Computed values

ordered Si₀.₅Ge₀.₁₂₅Sn₀.₃₇₅ (space group Cm) | PET-OMat-S (machine-learned potential) | lowest optical phonon at the zone centre (negative if imaginary): 53.21 cm⁻¹
ZrS2, sheet | PBEsol | lowest optical phonon at the zone centre (negative if imaginary): 156.8 cm⁻¹